Formula & Theory & Activation barrier from the adsorbed reactant [eV] \\
\hline
breakdown of CHCCC already adsorbed on molybdenum (110) into CHC* and C2* & RPBE//rev-vdW-DF2 & 0.57 \\